orthorhombic MoSe8W3 (Pmm2, no. 25), -1.5% biaxial strain parallel to (010) by PBE+D3(BJ) => mean atomic volume 19.3 Å^3/atom
tetragonal Ba2O6SnTi (P4/mmm, no. 123) by PBEsol => a-axis length 4.060 angstrom, c lattice constant 8.086 angstrom, density 6.694 g cm⁻³, average nearest-neighbor distance ⟨d_NN⟩ 2.164 angstrom, shortest center-to-vertex distance in the O coordination polyhedron 1.950 angstrom, largest O–ligand distance in the first coordination shell 2.093 angstrom
β-NaFeO2-type lithium indium diselenide by PBE => mean atomic volume 27.1 Å^3/atom
rhombohedral HgO3Pb (R32, no. 155), -1% biaxial strain parallel to (0001) by PBE => mean atomic volume 15.1 Å^3/atom